Simulation summary

compound	space group	theory	average volume per atom [A^3/atom]
CuGaMoO5	P-1	r²SCAN+rVV10	11.6